Simulation summary

Calculations on a neutral Cu antisite on the In site (Cu_In) in Pd9CuIn2 (P4/mmm, tetragonal) (24 atoms per supercell) with optB86b-vdW yield an electronic density of states near the Fermi level (within about 0.4 eV) of 0.910 states/eV per atom.
With AM05, we obtain for Cd substituting for Pd in Ba2SrPd (Immm) (20% Cd) an electronic density of states near the Fermi level (within about 0.4 eV) of 0.947 states/eV per atom.
With OFR2, we obtain for a neutral Al vacancy (site 2 of 2) in RhNiCu2Al4 (Amm2) (32-atom cell) an electronic density of states near the Fermi level (within about 0.4 eV) of 0.337 states/eV per atom.
Calculations on Pt substituting for Au in LaAuAs (P63/mmc) (1 in 8) with TM yield an electronic density of states near the Fermi level (within about 0.4 eV) of 0.642 states/eV per atom.
Calculations on a Mn dopant on a Ni site (Mn_Ni) (site 4 of 5) in Co2Pd7Ni5 (P3m1, trigonal) (x_Mn = 6.67%) with r2SCAN+rVV10 yield an electronic density of states near the Fermi level (within about 0.4 eV) of 1.037 states/eV per atom, a degree of spin polarisation around EF of -64.68 %, a total spin moment ms of the cell of 33.81 μB and a maximum atom-resolved spin moment of 3.913 μB.
With r2SCAN+SOC, we obtain for a neutral As interstitial (As_i) in InGa3N2As2 (Pm, monoclinic) (32 atoms per supercell) an electronic density of states near the Fermi level (within about 0.4 eV) of 0.144 states/eV per atom.
Calculations on a Pt dopant on a Ni site (Pt_Ni) in Rh7Ni2 (P-31m, trigonal) (1 of 6 replaced) with TM yield an electronic density of states near the Fermi level (within about 0.4 eV) of 1.506 states/eV per atom, a degree of spin polarisation around EF of -1.32 % and a maximum atom-resolved spin moment of 0.732 μB.
With r2SCAN+D3(BJ)-ATM, we obtain for Pd5Sn (Cmmm, orthorhombic) an electronic density of states near the Fermi level (within about 0.4 eV) of 0.666 states/eV per atom.